isolated Ti adatom on strained Rh(111) (in-plane ε_xx = ε_yy = −1.5%) / PBEsol / nearest Rh neighbor distance at the minimum-energy binding site 2.29 Å / adatom height at the lowest-energy site, relative to the outermost atom of the clean surface 1.72 Å / Bader charge q in the most favorable site 1.16 e / unsigned Hirshfeld spin moment of the adatom in its ground-state adsorption site 0.00 Bohr magnetons / hcp−fcc hollow-site energy difference -0.202 eV